DFT results

- B2Ga2Al3P7 (R3m): HSE06 hybrid DFT calculated minimum vertical band gap 1.858 eV